First-principles data

Formula	Space group	System	Method	Remark	Result
CuAu-ordered GaAlAs<sub>2</sub>	#115	germanium substituting for gallium (Ge<sub>Ga</sub>), atomically ordered alloy	DFT (r2SCAN)	this charge state isn't settled	closest germanium–arsenic distance, charge state 0 2.53 angstrom; off-center displacement of Ge (charge state 0) 0.05 angstrom
AlAs	-	germanium substituting for aluminum (Ge<sub>Al</sub>)	hybrid DFT (HSE06)	-	closest germanium–arsenic distance, charge state +1 2.46 angstrom; off-center displacement of Ge (charge state +1) 0.02 angstrom
monoclinic As<sub>2</sub>Se<sub>3</sub>	#12	germanium substituting for selenium (Ge<sub>Se</sub>), 4i lattice site, nearest-neighbour shell of 3 As atoms, mean separation 2.64 Å	hybrid DFT (HSE06)	-	closest germanium–arsenic distance, charge state 0 2.49 angstrom; off-center displacement of Ge (charge state 0) 0.73 angstrom; closest germanium–arsenic distance, charge state -2 2.49 angstrom; off-center displacement of Ge (charge state -2) 0.14 angstrom